Simulation summary

| formula | symmetry | method | remark | mixing enthalpy with respect to C2 Sn4SSe7 and C2 Si4SSe7 [meV/atom] |
|---|---|---|---|---|
| SnSi3SSe7 | P1 | DFT-PBEsol | doubtful: it includes the strain energy of another functional's geometry | -0.588 |